Calculated properties

Within DFT-HSE06, a Si atom (bonded to 3 C at 1.85 to 1.92 Å; 1.9 Å from the defect's centre; 5.6 Å into the 4H-SiC from the interface) at a C vacancy (charge 0; 5.6 Å into the 4H-SiC from the interface) in a stack of SiO$_{2}$/4H-SiC(1$\bar{1}$00) (remark: one small model of the interface) is found to have a ground-state intrinsic atomic orbital charge q$_{IAO}$ of Si of 0.70 e.
A C atom (in C12H21O5Ti; bonded to 3 H and C; C-C 1.49 Å) of the adsorbed product of the step O-Ti(C5Me5)(OMe)2* + O3 → O-Ti(OMe)2(C5Me5O3)* (earlier: Ti(C5Me5)(OMe)3 binds at O-H and loses OMe as MeOH) on α-cristobalite SiO$_{2}$(101) slab with single (Q3) silanols at a coverage of 4.9 nm⁻² (surface coverage 0.61 nm⁻²) was studied in PBEsol ΔSCF on r2SCAN+rVV10 geometries (remark: its lab check passed, but had no case like this; the product may have lower forms), where its C 1s core ionization energy (relative to the vacuum level of the surface with no adsorbate, calibrated using one experimental peak) equals 291.00 eV.
The nearest metal to an H on metal at an O vacancy holding one H (charge -1; with two electrons trapped on metals) in amorphous Ga-Zn oxide (Ga:Zn = 1:1) was studied in LAK ΔSCF on r2SCAN geometries (remark: not checked against measurements; a learned potential made the glass; without the cell's charged background, about 0.2 eV higher per unit of positive charge; some sites may ionize in a larger cell; some sites aren't minima in HSE06; some sites include a lasting rearrangement of the glass), where its Zn 2p core-level shift (CLS) averaged over 11 Zn sites and referenced to the mean Zn binding energy in the defect-free film equals -0.04 eV, its Zn 2p XPS binding-energy shift from the element's average in the defect-free film (lowest of 11 sites occupied by Zn) equals -0.55 eV and its highest Zn 2p core-level shift among 11 Zn sites, relative to the mean Zn 2p binding energy of the defect-free film equals 0.56 eV.
The reaction Si-H + HCl → Si-Cl + H2 of one molecule with one Si-H bond in a-Si:H with 10 at.% H (H$_{12}$Si$_{108}$ model) (one 1.49 Å Si–H bond picked for a low transition state, attacked Si bonded to H at 1.49 Å and Si at 2.34, 2.36 and 2.37 Å, leaving H bonded to 1 Si) was studied in rev-vdW-DF2 on r2SCAN+rVV10 geometries (remark: barely checked against measurements; a learned potential made the glass; other bonds change too; some cells of the glass have a lower form; probably about 0.2 eV too low, to judge by coupled cluster on molecules; the highest of 3 saddles; a higher saddle may lie on the way), where its TS energy (relative to the isolated molecule and bare glass) equals 0.66 eV.
An H atom (neighbours Zn at 1.64 Å (which has 3 O), In at 1.93 Å (5 O), Zn at 2.19 Å (4 O); nearest O at 2.57 and 2.62 Å) at interstitial H (charge -1; as H on metal; nearest metals Zn at 1.6 Å, In at 1.9 Å, Zn at 2.2 Å, In at 3.2 Å and In at 3.2 Å) in amorphous In-Zn mixed oxide with a molar In-to-Zn ratio of 1:1 was studied in DFT-r2SCAN (remark: such values missed their lab check, which had only other elements; a learned potential made the glass; usually not the lowest form at this charge), where its nuclear quadrupole coupling constant C_Q of ²H equals 0.051 MHz and its electric field gradient asymmetry parameter equals 0.80.
Within harmonic transition-state theory on optB88-vdW//rev-vdW-DF2, CH$_{3}$CH(CH$_{3}$)OH* → CH$_{3}$CH(CH$_{2}$)OH* + H* on Ir(111) already carrying 2.9 × 10¹⁴ PF$_{3}$/cm² (slab area 1.03 × 10⁻¹⁴ cm² per cell) (remark: the same calculation in rev-vdW-DF2 missed its lab check on clean surfaces' barriers; may be too fast, as any rise to the separated fragments isn't counted) is found to have a log10 of the forward rate coefficient in s⁻¹ at 200 °C of 4.2, a log10 of the forward rate coefficient in s⁻¹ at 300 °C of 5.5 and a log10 of the forward rate coefficient in s⁻¹ at 400 °C of 6.4.
Within PBEsol at r2SCAN's lattice, an aluminum interstitial in alpha-aluminum oxide (q = +3, point group S$_{6}$) is found to have a ⟨d(Al–O)⟩ over 6 O neighbors of the defect Al of 1.863 angstrom.
Within LAK on r2SCAN geometries, crystalline InGaZnO$_{4}$ (R3m) at a substitutional V doping level of 1.4×10²¹/cm³ (Zn-site fraction 11.1%) (crystalline, separate Ga and Zn layers, periodic dopants (q = 0), undoped r2SCAN cell, w/o SOC) (remark: not checked against measurements) is found to have a VBM energy of the doped crystal relative to the pristine VBM, after alignment at the host cores of -0.184 eV, a spectral weight retained by the valence band edge of 70 %, a V share of the VB edge of 0.7 %, an energy of the minority-spin valence band edge relative to the majority-spin edge of 0.008 eV, a ΔE$_{C}$ on doping (host-core aligned) of 0.015 eV and a CBM spectral weight of 99 %.
the cleavage of the Zr–O bond by H$_{3}$PO$_{4}$ in water for the Zr(OH)$_{3}$-OZr(OH)$_{3}$ cluster model of ZrO$_{2}$ (extra explicit waters: 4, etchant: 1 M, path: new group binds to the metal first) was studied in ωB97M-V/SMD//B3LYP-D4 (remark: this method missed its lab check; a lower path may exist; the metal has fewer neighbors than in many solids, so may react far more easily than its film; the metal may hold too few waters; ωB97M-V's barriers on metals are below measured ones; forms with a further bridge, which can be much lower, were left out), where its ΔG‡ component at 25 °C from the electronic energy in vacuum equals 153.5 kJ mol⁻¹, its continuum solvation term of the activation Gibbs energy ΔG‡ at 25 °C equals -100.7 kJ mol⁻¹, its vibrational zero-point term in the activation Gibbs energy at T = 25 °C equals 2.9 kJ mol⁻¹, its thermal enthalpy component of the free energy barrier at 25 °C equals -3.1 kJ mol⁻¹ and its entropy correction (-TΔS) to the Gibbs activation energy at 25 °C equals 6.4 kJ mol⁻¹.
Within r2SCAN+rVV10, the reaction GeH3CH3(g) → GeH2CH3* + H* (dissociative adsorption) at the two atoms of one dimer (bare Ge and bare Ge) on otherwise H-passivated Ge(001)-2×1 surface (slab model with a 2.56 nm² lateral cell) is found to have a Ge–Ge distance for the bond formed in the reaction, in the product of 2.42 angstrom and a product-state bond length of the newly formed H–Ge bond of 1.54 angstrom.
Within HSE06 on r2SCAN geometries, a Zn atom (bonded to 4 O; to 5 O without the defect; 2.23 Å from the defect) at an O vacancy (charge +2; the missing O was bonded to 2 In and 2 Zn; nearest metals Zn at 2.2 Å, Zn at 2.2 Å, Ga at 2.7 Å, In at 2.8 Å and In at 2.9 Å) in In-Ga-Zn oxide (amorphous, 1:1:4 metal atomic ratio) (remark: such values missed their lab check; a learned potential made the glass) is found to have a ⁶⁷Zn quadrupole coupling C_Q (eQV_zz/h) of -22.0 MHz.
the cleavage of the Ge–O bond by H$_{3}$PO$_{4}$ in water for the Ge(OH)-OGeOH cluster model of GeO (3 extra explicit H2O, [etchant] = 1 M, associative pathway) was studied in ωB97M-V/SMD//B3LYP-D4 (remark: this method missed its lab check; the change with temperature is unreliable; counts from a minimum that may not be reached; rough, as its top isn't a saddle), where its Δ‡G at 80 °C (greatest increase from the reactants or any preceding local minimum, counting those off the path) equals 28.8 kJ mol⁻¹, its per-bond log10 TST rate (rate in s⁻¹) for 1 M etchant at T = 80 °C equals 8.6, its Δ‡G at 160 °C (greatest increase from the reactants or any preceding local minimum, counting those off the path) equals 46.0 kJ mol⁻¹ and its per-bond log10 TST rate (rate in s⁻¹) for 1 M etchant at T = 160 °C equals 7.4.
An O atom (bonded to 4 In; 3.30 Å from the defect) at an O vacancy (charge +2; the missing O was bonded to 4 In; nearest metals In at 2.1 Å, In at 2.4 Å, In at 2.6 Å, In at 3.1 Å and In at 3.1 Å) in amorphous In-Zn mixed oxide with a molar In-to-Zn ratio of 5:1 was studied in DFT-r2SCAN (remark: such values missed their lab check; a learned potential made the glass), where its C_Q (e²qQ/h) of ¹⁷O equals -2.47 MHz and its electric field gradient asymmetry parameter equals 0.86.
Within harmonic transition-state theory on RPBE//rev-vdW-DF2, the reaction Si3H8* → SiH3SiH2SiH2* + H* on Ru/Si-terminated CsCl-type RuSi(110) precovered with 6.2 CO per nm² (0.97 nm² cell) (remark: it may split as it lands; the reactant is unbound in this method, so this means little) is found to have a log10 of the forward rate coefficient in s⁻¹ at 200 °C of 6.1, a log10 of the forward rate coefficient in s⁻¹ at 300 °C of 7.3 and a log10 of the forward rate coefficient in s⁻¹ at 400 °C of 8.1.
A Si atom (bonded to 1 H at 1.47 Å, 2 O at 1.64 to 1.68 Å and 1 N at 1.76 Å; bonded to the added H; 1.7 Å into the amorphous Si4O5N2 from the interface) at an O vacancy with added H (charge 0; spin moment 1 μB; 0.3 Å into the amorphous Si4O5N2 from the interface) in a stack of Si4O5N2 on Si(001) was studied in r2SCAN ΔSCF on HSE06 geometries (remark: atoms' shifts narrowly missed their lab check; one small model of the interface; the mean of any spin-split line; the frozen core made Si's shifts 12% too large in test molecules; includes this model's interface dipole), where its Si 2p CLS vs. the average BE inside defect-free Si equals 3.39 eV.
the aqueous oxidation of the Si-Ge bond of Si(GeH3)(SiH3)(OH)-GeH3 (a cluster model of SiGe) by peracetic acid (3 further explicit waters, etchant at 1 mol/L, multistep oxidation) was studied in ωB97M-V/C-PCM//B3LYP-D4 (remark: this method missed its lab check), where its complexation free energy at 25 °C (reactant complex minus separated reactants) equals 29.9 kJ mol⁻¹, its free energy of TS1 with respect to the isolated reactants at 25 °C (Si–O formation with 2 H transfers) equals 90.8 kJ mol⁻¹, its Gibbs free energy change for forming the intermediate adduct from the separated reactants at 25 °C equals 79.8 kJ mol⁻¹ and its relative free energy ΔG of transition state 2 (Ge–O formation with rupture of Si–Ge and O–O) at 25 °C with the separated reactants taken as zero equals 93.2 kJ mol⁻¹.
A defect pair of a zinc-for-gallium substitution and a sulfur-for-oxygen substitution in β-gallium(III) oxide in No. 12 (+1 charge state, on the oxygen site coordinated by 3 Ga at 1.84 to 1.94 Å and the gallium site coordinated by 6 O at 1.94 to 2.07 Å) was studied in DFT-r2SCAN, where its net atomic charge from Bader analysis for one Ga atom 2.9 Å from the center of the defect equals 1.79 e, its net atomic charge from Bader analysis for one O atom 2.9 Å from the center of the defect equals -1.16 e, its 2-atom average of the O net atomic charge (Bader) at 3.1 Å from the defect center equals -1.30 e, its net atomic charge from Bader analysis for one O atom 3.3 Å from the center of the defect equals -1.30 e, its net atomic charge from Bader analysis for one Ga atom 3.6 Å from the center of the defect equals 1.90 e and its net atomic charge from Bader analysis for one O atom 3.9 Å from the center of the defect equals -1.30 e.
Pb/1H-WSe$_{2}$ free-standing monolayer with two adjacent top-face Se monovacancies (one Pb atom) was studied in RPBE on r2SCAN+rVV10 geometries (remark: not checked against measurements), where its ΔE‡ for downward passage through the sheet, relative to the landing site on the upper face equals 5.71 eV and its ΔE‡ for upward passage through the sheet, relative to the landing site on the lower face equals 3.92 eV.
Os on Zr's site in monoclinic ZrO2 in P21/c (charge +3, spin 1/2, about C1 symmetry, nucleus: O with 1 Os at 1.82 Å and 2 Zr at 2.30 to 2.32 Å, 1.82 Å from the atom with the most spin) was studied in DFT-HSE06, where its ¹⁷O A-tensor eigenvalue of smallest magnitude equals 5.97 MHz, its ¹⁷O A-tensor eigenvalue of intermediate magnitude equals 22.2 MHz, its ¹⁷O A-tensor eigenvalue of largest magnitude equals -28.5 MHz and its core correction A$_{1c}$ to the ¹⁷O Fermi-contact hyperfine coupling equals 2.78 MHz.
Within r2SCAN-D4 on a saddle from the learned potential OrbMol-v2, the vapor-phase ligand metathesis of RhH$_{2}$Cl with AlH$_{3}$ giving RhH$_{3}$ and AlH$_{2}$Cl (remark: not checked against measurements; DFT didn't confirm this saddle) is found to have an electronic energy of the singlet transition state relative to the separated reactants of -213.5 kJ mol⁻¹.
Within DD-PBE0 on HSE06 geometries, a cadmium-for-indium substitution in bixbyite indium(III) oxide in No. 206 (charge 0, spin 1/2, on the In site with 6 O at a mean 2.19 Å, about C2 symmetry, nucleus: Cd with 6 O at 2.14 to 2.35 Å, part of the defect, 2.14 Å from the atom with the most spin) (remark: the isotropic part lacks core polarization) is found to have an isotropic part of the hyperfine interaction with cadmium-111 of 619 MHz and a ¹¹¹Cd dipolar hyperfine constant A$_{dip}$ (A∥ = A$_{iso}$ + 2A_dip) of 51.4 MHz.
A defect pair of a missing oxygen atom and a zirconium-for-yttrium substitution in C-type yttria (lowest-energy configuration for each charge state) was studied in DD-r2SCAN (remark: the supercell may bias an open shell's anisotropy; not checked against measurements), where its lowest eigenvalue of the elastic dipole tensor in charge state 0 (positive for lattice expansion) equals -4.9 eV, its median of the three elastic dipole tensor eigenvalues for the defect with charge 0 (positive when the crystal tends to expand) equals -2.6 eV and its elastic dipole tensor, max. principal value (q = 0, > 0 for expansion) equals -1.0 eV.
Within harmonic transition-state theory on optB88-vdW//rev-vdW-DF2, the process Hf(NH$_{2}$)Cl(a) → Hf(HCl)(NH)(a) at the Hf/N-terminated HfN(100) surface (remark: the same calculation in rev-vdW-DF2 missed its lab check on barriers) is found to have a log10 of the forward rate coefficient in s⁻¹ at 200 °C of -22.4, a log10 of the forward rate coefficient in s⁻¹ at 300 °C of -15.9, a log10 of the forward rate coefficient in s⁻¹ at 400 °C of -11.4 and a log10 k$_{r}$ (s⁻¹) for the reverse reaction at 300 °C of 11.2.
Within DFT-HSE06, a sulfur-for-oxygen substitution in MgO (magnesia) (charge +3, spin 1/2, about C1 symmetry, nucleus: O with 6 Mg at 2.10 to 2.17 Å, 2.84 Å from the atom with the most spin) (remark: this charge is never the stable one) is found to have a ¹⁷O A-tensor eigenvalue of smallest magnitude of 1.96 MHz, a ¹⁷O A-tensor eigenvalue of intermediate magnitude of 2.12 MHz, a ¹⁷O A-tensor eigenvalue of largest magnitude of -40.6 MHz and a core correction A$_{1c}$ to the ¹⁷O Fermi-contact hyperfine coupling of 12.0 MHz.
Within PBEsol on HSE06 geometries, In on Hf's site next to interstitial Cu in monoclinic HfO2 in P21/c (charge +1, spin 1/2, about C1 symmetry, nucleus: Cu with 4 O at 1.90 to 1.93 Å, 1 In at 2.51 Å and 1 Hf at 2.58 Å, part of the defect and with the most spin) (remark: transition-metal guests' couplings missed their lab check; much of the isotropic part may be the PAW potential's error; the orbital term is left out, and may be large) is found to have a ⁶³Cu isotropic hyperfine constant of -235 MHz.
a near-interface interstitial H atom in the Al$_{2}$SiO$_{5}$-on-GaN(0001) stack (2.4 Å into the GaN from interface 2, the N face, (000-1), of GaN against Al2SiO5, bonded to 1 Ga + 1 N at charge +1, bonded to 2 Ga at charge -1, Fermi level at the VBM of GaN, against H2 molecules) was studied in DFT-r2SCAN (remark: one site in one model; not checked against measurements), where its formation energy of the +1 charge state equals -1.03 eV, its formation energy of the 0 charge state equals 2.83 eV and its formation energy of the -1 charge state equals 4.16 eV.
the aqueous cleavage of the Si-N bond of Si(CH3)2(NH2)-NHSiH3 (a cluster model of SiCN) by HF with H3PO4 (3 further explicit waters, etchant at 1 mol/L, its parts already together, associative path) was studied in LC-ωPBE-D3(BJ)/SMD//B3LYP-D4 (remark: this method missed its lab check; the change with temperature is unreliable; ωB97M-V's Si-N barriers are far below those from measured etch rates), where its log₁₀(k$_{TST}$/s⁻¹) per bond (80 °C, [preassociated etchant] = 1 M) equals 7.8 and its log₁₀(k$_{TST}$/s⁻¹) per bond (160 °C, [preassociated etchant] = 1 M) equals 8.8.
Within ωB97M-V/C-PCM//B3LYP-D4, the breaking of the Si-N bond by F⁻(aq) in silicon nitride modeled as the cluster Si(OH)$_{3}$-NHSiH$_{3}$ (with 2 extra explicit water molecules and 1 M etchant, via an associative route other than the lowest route identified) (remark: this method missed its lab check; ωB97M-V's Si-N barriers are far below those from measured etch rates) is found to have an effective activation Gibbs energy at 25 °C (maximum rise above the lowest preceding minimum, reactants included) of 61.1 kJ mol⁻¹.
Within DFT-r2SCAN, a defect pair of a missing lanthanum atom and a silicon-for-aluminum substitution in rhombohedral perovskite LAO (net charge -2 e) (remark: such values missed their lab check, which had only other elements) is found to have an initial-state La 3d core-level shift (CLS) in binding energy vs. pristine bulk, mean over 2 atoms 4.1 Å from the defect centre of -0.30 eV.
a V_N–2F complex near the interface of Si$_{3}$N$_{4}$ on the polar GaN faces (a-Si$_{3}$N$_{4}$/GaN(000$\bar{1}$) N-face, interface 2, 1.4 Å into the a-Si$_{3}$N$_{4}$) was studied in DFT-r2SCAN (remark: one site in one model; one charge is only metastable; the same calculation in HSE06 missed its lab check), where its +1/0 trap level above the GaN valence band edge equals 2.48 eV.
a near-interface Si dangling bond with three O back-bonds at SiO$_{2}$/Si-strained Si$_{0.5}$Ge$_{0.5}$(001) (3.6 Å into the amorphous SiO2 from interface 2, total charge 0, reaction: Si• + HF → Si-F + H) was studied in HISS (remark: one path at one site in one model; not checked against measurements), where its ΔE of reaction, isolated reactants to isolated products equals -1.14 eV.
Within r2SCAN on r2SCAN+rVV10 geometries, a C atom (bonded to O and Mo; one of 5 alike) of intact adsorbed Mo(CO)6 on ZnO(0001) (wurtzite, hydroxylated, 5.6 bridging OH/nm²) (surface coverage 0.92 nm⁻²) (remark: the slab has an unscreened polarization field; a bond of the surface opens) is found to have a ground-state q$_{Bader}$(C) of 0.90 e, a net Bader charge of the core-ionized carbon atom, core-hole charge included of 0.34 e, an adsorbate's uptake of Bader electrons in response to core ionisation (overstates the charge transfer) of 0.20 and a range of initial-state C 1s core-level shifts among like atoms (max − min) of 0.55 eV.